DFT results

We ran DFT-r2SCAN on Ag3Tl2BiO6 (C2/m) ((100) plane strained biaxially by +1.6%, remaining dimensions unchanged) and found that its strain energy per atom is 6.710 meV atom⁻¹ and its mean in-plane normal stress in the tension-positive convention is 3.792 GPa.